* TS for the homogeneous vapor-phase exchange of ligands that converts HfI4 and BCl3 into HfClI3 and BCl2I, step 2 of 2 on the singlet surface: ωB97X-D3(BJ) B-I bond distance (bond that forms during the reaction) 2.20 Å, Mayer bond order of the B–I bond formed in the reaction 0.99
* initial complex of HfH2I2 with BH3 on the gas-phase ligand-exchange pathway to HfH3I + BH2I, S = 0: ωB97X-D3(BJ) B-I bond distance (bond that forms during the reaction) 4.19 Å, Mayer bond order of the B–I bond formed in the reaction 0.00